Computed values

According to r2SCAN with half a core hole, an O atom (neighbours Zn at 1.96 Å (which has 4 O), In at 2.10 Å (6 O), Zn at 2.14 Å (4 O), In at 2.20 Å (6 O)) in melt-quenched amorphous InGaZnO4 (quench rate 270 K/ps) (quenched structure 6, no defects, broadening of 1 eV, energy axis shifted so the ZnO peak matches experiment) (remark: not checked against measurements; a learned potential made the glass) has an absolute height of the 1st of 2 peaks in the oxygen K-edge absorption spectrum of 0.91 Mb and an O K-edge XANES peak height (absolute cross section, 2nd of 2 peaks) of 1.17 Mb.
At the LAK with a full core hole on r2SCAN geometries level, an O atom (neighbours Ga at 1.90 Å (which has 4 O), Zn at 2.00 Å (4 O), Zn at 2.08 Å (4 O), In at 2.45 Å (6 O), Zn at 2.50 Å (5 O)) in a-InGaZnO (In:Ga:Zn = 2:1:3) (quenched structure 4, no defects, broadening of 1 eV, energy axis shifted so the ZnO peak matches experiment) (remark: not checked against measurements; a learned potential made the glass) shows an absolute height of the 1st of 2 peaks in the oxygen K-edge absorption spectrum of 1.41 Mb and an O K-edge XANES peak height (absolute cross section, 2nd of 2 peaks) of 0.87 Mb.
At the r2SCAN with half a core hole level, an O atom (of a hydroxyl; neighbours Ga at 1.87 Å (which has 4 O), Ga at 1.98 Å (5 O); H at 0.967 Å; 0.97 Å from the defect) at interstitial H (charge +1; as a hydroxyl; nearest metals Ga at 2.4 Å, Ga at 2.4 Å, Ga at 2.8 Å, Ga at 3.0 Å and Ga at 3.3 Å) in a-Ga2O3 (spectrum broadened by 1 eV, photon energies calibrated using the experimental ZnO peak) (remark: not checked against measurements; a learned potential made the glass) shows an absolute height of the 1st of 5 peaks in the oxygen K-edge absorption spectrum of 1.14 Mb, an O K-edge XANES peak height (absolute cross section, 2nd of 5 peaks) of 1.07 Mb, an O K-edge XAS peak height (absolute cross section, 3rd of 5 peaks) of 1.08 Mb, a cross section at the 4th of 5 maxima in the O K-edge XANES of 0.80 Mb and a cross section at the 5th of 5 maxima in the O K-edge XANES of 0.57 Mb.
According to LAK with a full core hole on r2SCAN geometries, an O atom (neighbours In at 2.05 Å (which has 5 O), In at 2.08 Å (6 O), In at 2.13 Å (6 O)) in a-InGaZnO (In:Ga:Zn = 2:3:1) (quenched structure 5, no defects, broadening of 1 eV, energy axis shifted so the ZnO peak matches experiment) (remark: not checked against measurements; a learned potential made the glass) has an absolute height of the 1st of 3 peaks in the oxygen K-edge absorption spectrum of 0.91 Mb, an O K-edge XANES peak height (absolute cross section, 2nd of 3 peaks) of 0.95 Mb and an O K-edge XAS peak height (absolute cross section, 3rd of 3 peaks) of 0.45 Mb.
According to r2SCAN with a full core hole, an O atom (neighbours Ga at 1.87 Å (which has 4 O), Ga at 2.00 Å (5 O), In at 2.11 Å (4 O), In at 2.56 Å (5 O)) in amorphous In-Ga oxide (In:Ga = 1:1) (defect-free, quenched sample 5, 1 eV broadening, energy scale calibrated to ZnO's measured peak) (remark: not checked against measurements; a learned potential made the glass) has an absolute height of the 1st of 2 peaks in the oxygen K-edge absorption spectrum of 0.85 Mb and an O K-edge XANES peak height (absolute cross section, 2nd of 2 peaks) of 0.95 Mb.
According to r2SCAN with half a core hole, an O atom (neighbours Ga at 2.02 Å (which has 5 O), In at 2.09 Å (5 O), In at 2.12 Å (4 O), In at 2.35 Å (6 O)) in amorphous In-Ga-Zn oxide (In:Ga:Zn = 3:2:1) (defect-free, quenched sample 5, 1 eV broadening, energy scale calibrated to ZnO's measured peak) (remark: not checked against measurements; a learned potential made the glass) has an absolute height of the 1st of 4 peaks in the oxygen K-edge absorption spectrum of 0.72 Mb, an O K-edge XANES peak height (absolute cross section, 2nd of 4 peaks) of 1.13 Mb, an O K-edge XAS peak height (absolute cross section, 3rd of 4 peaks) of 0.95 Mb and a cross section at the 4th of 4 maxima in the O K-edge XANES of 0.98 Mb.